Simulation summary

With PBE+D3(BJ), we obtain for monoclinic HfSSe (C2/m) ([010]–[100] shear strain: +3.6%) a lowest optical phonon at the zone centre (negative if imaginary) of 55.05 cm⁻¹.
With PET-OMAD-S (machine-learned potential), we obtain for orthorhombic PtNiSi2 (platinum nickel silicide) (Pmc21) (pressurized to 15 GPa) a lowest optical phonon at the zone centre (negative if imaginary) of 91.82 cm⁻¹.
Calculations on trigonal Zr2TaN3 (zirconium tantalum nitride) (P-3m1) with PET-OMat-S (machine-learned potential) yield a lowest optical phonon at the zone centre (negative if imaginary) of 106.5 cm⁻¹.
With MACE-MPA-0 (machine-learned potential), we obtain for orthorhombic PbPN3 (Amm2) a lowest optical phonon at the zone centre (negative if imaginary) of -91.92 cm⁻¹.
With PBE+D3(BJ), we obtain for β-GaSe (P63/mmc) a lowest optical phonon at the zone centre (negative if imaginary) of 19.57 cm⁻¹.
Calculations on trigonal ordered ZnS0.5Se0.5 (P3m1) (pressurized to 2 GPa) with Stillinger-Weber (force field) yield a lowest optical phonon at the zone centre (negative if imaginary) of 58.71 cm⁻¹.
Calculations on hexagonal NiP (nickel phosphide) (P63/mmc) (constrained to the NiAs lattice) with AM05 yield a lowest optical phonon at the zone centre (negative if imaginary) of -25.75 cm⁻¹.
With GGA-PBE, we obtain for rhombohedral ordered Mg0.5Hg0.5Se (R3m) (biaxially strained by +1.6% in the (0001) plane) a lowest optical phonon at the zone centre (negative if imaginary) of 33.59 cm⁻¹.
Calculations on 1T-SnSe2 (P-3m1) (+2% biaxial strain in the (0001) plane, other dimensions held) with LDA yield a lowest optical phonon at the zone centre (negative if imaginary) of 126.9 cm⁻¹.
With PBE+D3(BJ), we obtain for rhombohedral MoSeTe (R3m) ([1-100]–[0001] shear strain: +1.5%) a lowest optical phonon at the zone centre (negative if imaginary) of 138.1 cm⁻¹, a mean electronic relative permittivity of 16.82 and a long-wavelength refractive index (mean over directions) of 4.101.
Calculations on orthorhombic ordered Hf0.5Zr0.25Ti0.25O2 (C222) (+1.5% (001) biaxial strain, out-of-plane dimension fixed) with PET-MAD-S 1.6+D3(BJ) (machine-learned potential) yield a lowest optical phonon at the zone centre (negative if imaginary) of 102.5 cm⁻¹.
Calculations on cubic Ge5C3 (P-43m) ([001] axis strained by +2%, remaining dimensions unchanged) with GFN1-xTB (tight binding) yield a lowest optical phonon at the zone centre (negative if imaginary) of 114.6 cm⁻¹.